First-principles data

formula  case  theory  remark  QCC C_Q for Zn-67 [MHz]  electric-field-gradient (EFG) asymmetry η
low-density amorphous InGaZnO4 (5.53 g/cm³)  Zn atom (bonded to 4 O; 3.42 Å from the defect) at an O vacancy (charge 0; the missing O was bonded to 2 In and 1 Zn; nearest metals In at 1.6 Å, In at 1.9 Å, Zn at 3.4 Å, Zn at 3.4 Å and Zn at 3.5 Å)  r2SCAN  such values missed their lab check; a learned potential made the glass  29.4  0.16